First-principles data

compound & space group & case & functional & remark & result \\
\hline
aqueous cleavage of the B-O bond of [B(OH)F2-OSiH3]⁻ (a cluster model of borosilicate glass) by HF with H3O⁺ & - & 3 further explicit waters, etchant at 1 mol/L, its parts already together, dissociative path & B3LYP-D4/C-PCM & this method missed its lab check & Gibbs energy change at 25 °C on going from the structure at the foot of the ωB97M-V barrier to the one at its top 53.8 kJ mol⁻¹ \\
an O vacancy in amorphous Ga-Zn oxide (Ga:Zn = 1:1) & - & mean over 5 sites with 2 Ga + 2 Zn around the O site, Fermi level at the conduction band minimum, against ½O2 & HSE & a learned potential made the glass; not checked against measurements & formation energy in charge state +2 4.61 eV \\
α-quartz SiO2(10-10) with 7.6 vicinal silanols per nm² & - & etch step (*O)3Si(OH) + H2O(g) + H2O(g) → (*O)2Si(OH)2 + *OH + H2O(g) (H2O breaking the Si-O back bond, with a second H2O as the proton's relay), 1.31 nm² cell & transition-state theory on HSE06-D3(BJ)//r2SCAN+rVV10 with a ωB97M-V cluster correction & r2SCAN+rVV10 missed its lab check on barriers; a lower path may exist; the products lie above the transition state & base-10 logarithm of the first-order rate constant in s⁻¹ for reaction of the adsorbed reactant at 25 °C -28.4; base-10 logarithm of the first-order rate constant in s⁻¹ for reaction of the adsorbed reactant at 250 °C -10.9; base-10 logarithm of the first-order rate constant in s⁻¹ for reaction of the adsorbed reactant at 600 °C -1.6 \\
clean surface of Al$_2$O$_3$ in the amorphous phase & - & surface O atom (bonded to 2 Al, and to Zr of the adsorbate; 0.2 Å above the adsorbate-free surface's top heavy atom; one of 2 alike) beside reacted ZrCl4 (split into Cl3Zr (on Al and O) and Cl (on Al)), coverage 0.90 per nm² & r2SCAN on r2SCAN+rVV10 geometries & one small patch, and a learned potential made the glass; other products may be lower & Q$_{Bader}$ of O (ground state) -1.53 e; Bader charge on core-ionised O, counting the hole's positive charge -0.89 e; initial-state O 1s CLS range over like atoms (max − min) 0.17 eV \\
a single Hf adatom at a B step (with a triangular microfacet) of Cu(111) & - & - & r2SCAN+rVV10 & this method missed its lab check on metal adatoms; the adatom is metastable, as it's lower once it enters or rearranges the surface & adatom adsorption energy at the lower step edge, referenced to the isolated atom (negative if bound) -5.724 eV \\
MgZn$_7$Se$_8$ & No. 216 & Cl$_{\mathrm{i}}$ defect, an ordered alloy, in the growth that favours it most, with chemical potentials relative to the elements of -1.79 eV for Cl & r2SCAN with HSE06 band edges & a lower state may be missing; not checked against measurements & defect formation energy of the +1 charge state for E$_F$ at the valence band edge 1.83 eV; defect formation energy of the -1 charge state for E$_F$ at the valence band edge 4.53 eV; E$_{form}$ (E$_F$ at midgap) 3.08 eV \\
a-Ga-Zn-O (cation ratio Ga:Zn = 1:2) & - & Ga atom (with a share of the trapped electrons; neighbours O at 1.84, 1.88 and 1.92 Å; nearest metal Zn at 2.53 Å; 1.54 Å from the defect) at an O vacancy (charge 0; the missing O was bonded to 2 Ga and 2 Zn; nearest metals Ga at 1.5 Å, Zn at 1.5 Å, Ga at 1.9 Å, Zn at 2.9 Å and Ga at 3.5 Å) & LAK ΔSCF on r2SCAN geometries & not checked against measurements; a learned potential made the glass & E$_B$(Ga 2p) − ⟨E$_B$(Ga 2p, defect-free film)⟩ -0.62 eV \\
near-interface H interstitial in Al$_2$O$_3$/Ge(001) & - & 1.8 Å into the amorphous Al2O3 from interface 1, the upper (001) face of Ge against Al2O3, bonded to 1 O at charge +1, bonded to 1 O at charge -1 & TASK & one site in one model; shallow levels aren't counted; the H stays a proton, with its electrons on the stack's own atoms & stable charge state at the Ge VBM 1 e; stable charge state at the Ge CBM -1 e \\
wurtzite gallium(III) nitride & - & Ag$_{\mathrm{Ga}}$ defect, charge +1, spin 3/2, about C3v symmetry, nucleus: Ga with 4 N at 1.94 to 1.95 Å, 6.1 Å from the atom with the most spin, mean of 6 alike & HSE & - & ⁶⁹Ga quadrupolar coupling constant C$_Q$ 1.41 MHz; η$_Q$ 0.62; site spin magnetisation (Voronoi-cell integration) 0.000 electrons; d-orbital spin population in the atom's PAW sphere 0.001 electrons \\
reaction SiCl$_4$* → SiCl$_3$* + Cl* on Si-terminated PtSi(011) (axes b < a < c) precovered with 5.1 F per nm² & - & 1.58 nm² cell & r2SCAN+rVV10//rev-vdW-DF2 & the same calculation in rev-vdW-DF2 missed its lab check on clean surfaces' barriers; the surface itself rearranges; the layer rearranges into a higher form than its reference, and a lower one may exist & reaction barrier measured from the adsorbed reactant 2.13 eV; transition-state energy referenced to the vapour-phase reactant 1.68 eV; transition-state energy relative to that on the clean surface, both referenced to the gas phase 1.57 eV \\
A-type lanthana & - & Y$_{\mathrm{La}}$ defect, charge -1, spin 1/2, about Cs symmetry, nucleus: La with 7 O at 2.31 to 2.76 Å, 3.95 Å from the atom with the most spin, mean of 2 alike & PBEsol on HSE06 geometries & the defect's images may have set the spin's place & site spin magnetisation (Voronoi-cell integration) 0.009 electrons \\
(0001) surface of AlN with three fluorine atoms for every four outermost aluminum atoms & - & surface F atom (bonded to Al, and to Si of the adsorbate; 0.1 Å below the adsorbate-free surface's top heavy atom) beside intact adsorbed SiCl4, coverage 1.00 per nm² & r2SCAN ΔSCF on r2SCAN+rVV10 geometries & its lab check passed, but had no case like this; the slab has an unscreened polarization field; the slab's own field lowers the top's lines by roughly 0.55 eV against the substrate's; at best metastable, as a reacted form is lower; a bond of the surface opens & F 1s core ionization energy (relative to the vacuum level of the surface with no adsorbate, calibrated using one experimental peak) 694.69 eV \\
adsorbate-free Co (0001) facet & - & F atom (in F5W; bonded to W, and to Co of the surface; F-W 1.95 Å, F-surface Co 2.14 Å; one of 2 alike) of the adsorbed product of the step WF6 → WF5* + F*, coverage 1.19 per nm² & RPBE ΔSCF on r2SCAN+rVV10 geometries & not checked against measurements; the product may have lower forms & F 1s BE shift (after adding the work function of the surface without adsorbates, reference: F attached to W in WF$_6$ vapor) -4.01 eV \\
gaseous BeCl2 in the saturated vapor over solid BeCl2 & - & framework structure, space group I41/acd, 16 formula units per primitive cell & PBE0-D4//rev-vdW-DF2 & the same calculation in rev-vdW-DF2 missed its lab check on differences between like compounds; melting and decomposition are ignored & mol. frac. at temp. where VP is 1 Torr 0.61 \\
cod adsorbed on Al/Cu-terminated θ-CuAl2(101) & - & cod: 1,5-cyclooctadiene & r2SCAN+rVV10//rev-vdW-DF2 & the same calculation in rev-vdW-DF2 missed its lab check & chemisorption or physisorption energy (negative if bound) -0.70 eV; formation energy ΔE$_f$ with respect to gaseous CH$_4$ and H$_2$ 8.51 eV \\
rhombohedral LaAlO3 & R-3c & Mg on Al's site next to Si on Al's site, in its lowest form at each charge & HSE & not checked against measurements & trap level E$_t$ − E$_v$ (+1/0) 0.21 eV \\
amorphous GeSe2 & - & reaction Se-Se + CH3OH → Se-OCH3 + H-Se of one molecule with one Se-Se bond, at one 2.31 Å bond picked for a low product, with the attacked Se bonded to 1 Se and 1 Ge, and the leaving Se to 1 Se and 1 Ge at an angle of 108° to the bond, before the molecule comes & r2SCAN+rVV10 & a learned potential made the glass & net atomic charge on the attacked Se (Bader) -0.20 e; Bader charge on the leaving Se atom -0.17 e \\
PtAl2 & Fm-3m & B migration by the interstitial mechanism, at rest B takes a site of Pt and pushes that atom out, under 1 bar each of B2H6 and H2, as if the solution stayed dilute and no compound formed & RPBE + harmonic transition-state theory on rescaled r2SCAN geometries and vibrations & not checked against measurements; the lowest interstitial has a host atom off its site, which may take a high barrier to reach; in the undisturbed crystal it would dissolve less, bind to vacancies much more strongly and perhaps move faster; reaching this path from the most stable site may cost more; beyond the dilute limit, so only a formal value & log₁₀[Φ/(atoms m⁻¹ s⁻¹)] at 800 °C 16.0 \\
zinc blende gallium(III) arsenide & No. 216 & (O$_{\mathrm{As}}$–H$_{\mathrm{i}}$) defect complex, net spin 0 μB at charge +2 and 1 μB at charge +1 & r²SCAN & one charge is never the lowest (negative U); one vibration describes it poorly; such barriers missed their lab check, and real ones can be far lower & classical hole capture barrier at charge +1 from the configuration coordinate diagram 0.05 eV; Marcus hole-capture barrier, q = +1 0.02 eV \\
MoN & Pnma & Fe migration by the interstitial mechanism, axes b < c < a & RPBE on r2SCAN geometries & - & local magnetic moment on Fe in the transition state 0.7 μ_B \\
reaction Ni(CH2CHCH2)(Cp)* → Ni(cyclo[CCHCHCHCH])(CH2CHCH2)* + H* on Ni/Si-terminated NiSi(111) precovered with 2.6 H per nm² & - & 1.16 nm² cell & rev-vdW-DF2 & this method missed its lab check on clean surfaces' barriers; the layer rearranges into a higher form than its reference, and a lower one may exist; any barrier to entering the layer is left out & transition-state energy referenced to the vapour-phase reactant -0.27 eV \\
rutile stannic oxide & No. 136 & (In$_{\mathrm{Sn}}$–N$_{\mathrm{O}}$) defect complex, charge +3, spin 1/2, about C1 symmetry, nucleus: O with 1 N at 1.34 Å and 2 Sn at 2.16 to 2.35 Å, 1.34 Å from the atom with the most spin & HSE & - & oxygen-17 hyperfine interaction tensor eigenvalue closest to zero 10.5 MHz; oxygen-17 hyperfine interaction tensor eigenvalue with the middle absolute value 13.0 MHz; oxygen-17 hyperfine interaction tensor eigenvalue farthest from zero -98.7 MHz; core contribution to the ¹⁷O Fermi contact term 29.6 MHz \\
a-In-Zn-O (cation ratio In:Zn = 1:3) & - & Zn atom (neighbours O at 1.99, 2.01 and 2.06 Å; H at 1.56 Å; nearest metal Zn at 2.88 Å; 1.56 Å from the defect) at interstitial H (charge -1; as H on metal; nearest metals Zn at 1.6 Å, Zn at 2.4 Å, Zn at 2.4 Å, Zn at 2.7 Å and Zn at 3.2 Å) & LAK on r2SCAN geometries & such values missed their lab check; a learned potential made the glass; usually not the lowest form at this charge; includes a lasting rearrangement of the glass & ⁶⁷Zn NMR quadrupolar coupling parameter C_Q -26.8 MHz; asymmetry parameter η of the electric field gradient tensor 0.73 \\
the aqueous cleavage of the In-As bond of In(OH)2(H2O)-AsH2 (a cluster model of InAs) by OH⁻ & - & 2 further explicit waters, etchant at 1 mol/L, hydrolysis & r2SCAN-D4/SMD//B3LYP-D4 & this method missed its lab check; the change with temperature is unreliable; the metal has fewer neighbors than in many solids, so may react far more easily than its film; the metal may hold too few waters; ωB97M-V's barriers on metals are below measured ones & log10 of the Eyring rate constant per bond (s⁻¹) at 80 °C and 1 M etchant -2.8 \\